Simulation summary

GaSc2C in R3m
functional: PBEsol
elastic constant C13: 42.28 GPa
elastic constant C33: 173.6 GPa
elastic constant C44: 28.82 GPa
Drude plasma energy (mean over directions): 3.470 eV
Drude plasma energy (in the basal plane): 4.053 eV
Drude plasma energy (along c): 1.806 eV